Task: estimate the DFT-LDA result for TiPS (space group P4/nmm) (on the lattice of ZrPS).
Answer: theoretical band gap E$_g$ 0.00 eV